dimerized Si(100)-(2×1) with one terminal Si-F bond per dimer atom, etch step ClF(g) → Cl (on the site's own Si) + F (on a further Si and a further Si), with the surface's Si-Si parted (the first reaction of ClF near the Si-Si dimer bond of (*Si)2(*SiF)SiF), 1.18 nm² supercell
functional: r²SCAN+rVV10
F-Cl distance at the transition state (a bond that the reaction breaks): 1.87 Å
lower bound on the transition state's imaginary frequency: 281 cm-1